Computed values

Ni4Cu3Al (Pmm2), Sn substituting for Al, 1 in 4 by hybrid DFT (HSE06) → average DOS within approximately ±0.4 eV of the Fermi level 0.477 states/eV per atom
Fe1 Ge1 Ta1(11$\bar{2}$0) (#186), 8.1 Å thin film by hybrid DFT (HSE06) → computed E$_{g}$ 0.00 eV